With transition-state theory on optB88-vdW//r²SCAN+rVV10, we obtain for the reaction O-H* + MoCl5 → O-MoCl4* + HCl at a full inhibitor layer of dichlorodimethylsilane (bound by SiMe2Cl2 + H* → SiC2H6Cl* + HCl; 2.8 per nm²), less one molecule per cell, on amorphous SiO2 with 4.1 OH per nm² (1.45 nm² cell, gas at 10 Pa) (remark: not checked against measurements; one patch of a glass that a learned potential made; the slab has a lower form; with estimated vibrations) a log10 of the net rate per site in s⁻¹, ignoring competing reactions (250 °C) of -1.6, a log10 of the net rate per site in s⁻¹, ignoring competing reactions (400 °C) of -1.5 and a log10 of the net rate per site in s⁻¹, ignoring competing reactions (550 °C) of -1.4.

Calculations on the reaction Ru(tmm)(CO)3 → Ru(tmm)(CO)2* + CO* (Ru(tmm)(CO)3 = tricarbonyl(trimethylenemethane)ruthenium) at a full inhibitor layer of trichloro(propyl)silane (bound by Si(nPr)Cl3 → SiC3H7Cl2* + Cl*; 1.7 per nm²), less one molecule per cell, on clean TiN(100) surface (1.78 nm² supercell, gas pressure 10 Pa) with transition-state theory on rev-vdW-DF2//r²SCAN+rVV10 (remark: not checked against measurements; a by-product's leaving isn't counted; from a constrained structure, not a true saddle; its electronic state is in doubt; the product can fall back, so it assumes a further step that takes 1 s; with estimated vibrations) yield a log10 of the net rate per site in s⁻¹, ignoring competing reactions (150 °C) of -6.0, a log10 of the net rate per site in s⁻¹, ignoring competing reactions (250 °C) of -7.5 and a log10 of the net rate per site in s⁻¹, ignoring competing reactions (350 °C) of -8.4.

Calculations on the reaction [C5H7O2]* + Mo(C6H6)2 → [C5H7O2]Mo(C6H6)* + C6H6 at a full inhibitor layer of acetylacetone (enol) (bound by Hacac + NH2* → C5H7O2* + NH3; 3.4 per nm²) on a-Si3N4 with an areal density of 4.3 per nm² for NH2 and 4.3 per nm² for NH (1.16 nm² supercell, gas pressure 10 Pa) with transition-state theory on HSE06-D3(BJ)//r²SCAN+rVV10 (remark: not checked against measurements; a structure isn't fully relaxed; from a constrained structure, not a true saddle; its edge-sharing tetrahedra may be unusually reactive; one patch of a glass that a learned potential made; the slab has a lower form; the top may be a constrained point on the way into the layer; with estimated vibrations) yield a log10 of the net rate per site in s⁻¹, ignoring competing reactions (150 °C) of -17.2, a log10 of the net rate per site in s⁻¹, ignoring competing reactions (250 °C) of -14.0 and a log10 of the net rate per site in s⁻¹, ignoring competing reactions (350 °C) of -11.8.

With transition-state theory on r²SCAN+rVV10, we obtain for the reaction O-H* + MoCl5 → O-MoCl4* + HCl at a full inhibitor layer of butylphosphonic acid (bound by BuPO3H2 + OH* → PC4H10O3* + H2O; 5.4 per nm²), less one molecule per cell, on amorphous Al2O3 with 7.2 OH per nm² (1.11 nm² cell, gas at 10 Pa) (remark: not checked against measurements; from a constrained structure, not a true saddle; one patch of a glass that a learned potential made; the reference layer relaxed to a lower form; the slab has a lower form; the true top may be higher; with estimated vibrations) a log10 of the net rate per site in s⁻¹, ignoring competing reactions (250 °C) of -14.5, a log10 of the net rate per site in s⁻¹, ignoring competing reactions (400 °C) of -11.8 and a log10 of the net rate per site in s⁻¹, ignoring competing reactions (550 °C) of -10.1.

Calculations on the reaction MoOCl4 → MoOCl3* + Cl* at a full inhibitor layer of bis(dimethylamino)dimethylsilane (bound by SiMe2(NMe2)2 → SiC4H12N* + C2H6N*; 1.3 per nm²), less one molecule per cell, on bare (110) face of tungsten (1.48 nm² supercell, gas pressure 10 Pa) with transition-state theory on r²SCAN+rVV10 (remark: not checked against measurements; an upper limit; with estimated vibrations) yield a log10 of the net rate per site in s⁻¹, ignoring competing reactions (250 °C) of 4.2, a log10 of the net rate per site in s⁻¹, ignoring competing reactions (400 °C) of 4.1 and a log10 of the net rate per site in s⁻¹, ignoring competing reactions (550 °C) of 4.1.

Calculations on the reaction C4H10O3P* → C4H9* + HO3P* at a full inhibitor layer of butylphosphonic acid (bound by BuPO3H2 → PC4H10O3* + ½ H2; 5.4 per nm²) on bare Cu(111) (1.48 nm² cell) with transition-state theory on rev-vdW-DF2//r²SCAN+rVV10 (remark: r2SCAN+rVV10 missed its lab check on layers' densities and losses; a higher saddle may lie on the way; a surface atom is also pulled from its site; faster ways of decomposing weren't searched; other bonds change too; the product can fall back, so it assumes a further step that takes 1 s; the products may lie far above their lowest places; with estimated vibrations) yield a log10 of the net rate per site in s⁻¹, ignoring competing reactions (150 °C) of -30.2, a log10 of the net rate per site in s⁻¹, ignoring competing reactions (250 °C) of -24.5, a log10 of the net rate per site in s⁻¹, ignoring competing reactions (350 °C) of -20.5 and a log10 of the net rate per site in s⁻¹, ignoring competing reactions (450 °C) of -17.7.

With transition-state theory on r²SCAN+rVV10, we obtain for the reaction [C5H14NSi]* + Ru(acac)2(CO)2 → acac* + [C5H14NSi]Ru(acac)(CO)2* (Ru(acac)2(CO)2 = bis(acetylacetonato)dicarbonylruthenium) at a full inhibitor layer of (dimethylamino)trimethylsilane (bound by SiMe3(NMe2) → SiC5H14N* + ½ H2; 1.9 per nm²) on bare (0001) face of ruthenium (1.57 nm² supercell, gas pressure 10 Pa) (remark: not checked against measurements; from a constrained structure, not a true saddle; the final products' energy is unknown; with estimated vibrations) a log10 of the net rate per site in s⁻¹, ignoring competing reactions (150 °C) of -44.8, a log10 of the net rate per site in s⁻¹, ignoring competing reactions (250 °C) of -34.5 and a log10 of the net rate per site in s⁻¹, ignoring competing reactions (350 °C) of -29.4.

With transition-state theory on rev-vdW-DF2//r²SCAN+rVV10, we obtain for the reaction O-[C4H12NSi]* + HfCl4 → O-HfCl3* + [C4H12NSi]Cl* at a full inhibitor layer of bis(dimethylamino)dimethylsilane (bound by SiMe2(NMe2)2 + H* → SiC4H12N* + C2H7N; 2.0 per nm²) on a-TiO2 with a surface OH coverage of 4.1 per nm² (1.46 nm² supercell, gas pressure 10 Pa) (remark: not checked against measurements; one patch of a glass that a learned potential made; the product can fall back, so it assumes a further step that takes 1 s; with estimated vibrations) a log10 of the net rate per site in s⁻¹, ignoring competing reactions (150 °C) of -7.5, a log10 of the net rate per site in s⁻¹, ignoring competing reactions (250 °C) of -8.7 and a log10 of the net rate per site in s⁻¹, ignoring competing reactions (350 °C) of -9.6.